Computed values

Q: What does PBE0-D3(BJ) give for the gas-phase reaction MoOI3 → MoOI2 + I (remark: not checked against measurements)?
A: The enthalpy change for the reaction at 298 K is 209.2 kJ/mol and the ΔS at 298 K and 1 bar is 130 J/(mol K).

Q: What does optB88-vdW//PBE0-D3(BJ) give for the gas-phase reaction Al(Me-amd)(C2H5)2 → Al(Me-amd) + CH3CH2CH2CH3 (Me-amd: N,N'-dimethylacetamidinate) (remark: not checked against measurements)?
A: The enthalpy change for the reaction at 298 K is 141.8 kJ/mol.

Task: estimate the r²SCAN-D4//PBE0-D3(BJ) result for the gas-phase reaction La(NHMe)3 → LaH(NHMe)2 + HN=CH2 (remark: not checked against measurements).
Answer: ΔH(298 K) of reaction 210.4 kJ/mol

Q: What does rev-vdW-DF2//PBE0-D3(BJ) give for the gas-phase reaction Mo((CH3)3CN)2Cl2 → Mo((CH3)3CN)Cl2 + (CH3)3CN (remark: not checked against measurements; a species has a lower, rearranged form)?
A: The enthalpy change for the reaction at 298 K is 479.3 kJ/mol.

Task: estimate the r²SCAN-D4//PBE0-D3(BJ) result for the gas-phase reaction CH3CH2CH2CH2CH3 → CH3CH2CH2CH2 + CH3 (remark: not checked against measurements).
Answer: enthalpy change for the reaction at 298 K 336.3 kJ/mol

Task: estimate the PBE0-D3(BJ) result for the gas-phase reaction Hf(tBu)Cl3 → HfHCl3 + Me2C=CH2 (remark: not checked against measurements).
Answer: ΔH(298 K) of reaction 124.0 kJ/mol and reaction entropy change at 298 K, 1 bar 169 J/(mol K)

Task: estimate the PBE0-D3(BJ)//ωB97X-D3(BJ) result for the gas-phase oxidative addition Ir(acac)(CO) + HCl → IrH(acac)Cl(CO) (acac: acetylacetonate) (remark: the same calculation in ωB97M-V missed its lab check on transition metals' reaction enthalpies).
Answer: molar reaction enthalpy Δ_rH at T = 298 K -203.4 kJ/mol

Task: estimate the PBE0-D3(BJ) result for the gas-phase reaction YF3 + H2O → YF2(OH) + HF (remark: not checked against measurements).
Answer: ΔH(298 K) of reaction 54.4 kJ/mol and reaction entropy change at 298 K, 1 bar 4 J/(mol K)

Task: estimate the PBE0-D3(BJ) result for the gas-phase reaction Zr(NMe2)3(OEt) → ZrH(NMe2)3 + MeCHO (remark: not checked against measurements).
Answer: ΔH(298 K) of reaction 233.8 kJ/mol and reaction entropy change at 298 K, 1 bar 150 J/(mol K)

Q: What does ωB97M-V//ωB97X-D3(BJ) give for the gas-phase reaction Si(CH3)3(N(CH3)2) + cyclo[OSiH2OSiH2OSiH2] → Si(CH3)3(OSiH2OSiH2OSiH2N(CH3)2) (second reactant: a molecular model of a siloxane ring of three Si; surface modeled: silica) (remark: not checked against measurements)?
A: The molar reaction enthalpy Δ_rH at T = 298 K is -52.5 kJ/mol, the Gibbs free energy of reaction at 100 °C and 1 bar is 7.1 kJ/mol, the Gibbs free energy of reaction at 200 °C and 1 bar is 24.3 kJ/mol, the Gibbs free energy of reaction at 300 °C and 1 bar is 41.4 kJ/mol and the Gibbs free energy of reaction at 400 °C and 1 bar is 58.5 kJ/mol.

Q: What does PBE0-D3(BJ)//ωB97X-D3(BJ) give for the ligand-exchange pathway from TiBr4 + BCl3 to TiBr3Cl + BBrCl2 in the gas phase (remark: not checked against measurements)?
A: The molar reaction enthalpy Δ_rH at T = 298 K is 12.2 kJ/mol.

Task: estimate the PBE0-D3(BJ)//ωB97X-D3(BJ) result for the gas-phase reaction Ru(C2H5)Cp(CO) + Si(OH)(CH3)(OSiH3)2 → RuH(OSi(CH3)(OSiH3)2)(C2H5)Cp(CO) (second reactant: a molecular model of a silanol beside a methyl; surface modeled: a low-k organosilicate) (remark: not checked against measurements; a species has a lower, rearranged form).
Answer: molar reaction enthalpy Δ_rH at T = 298 K 26.1 kJ/mol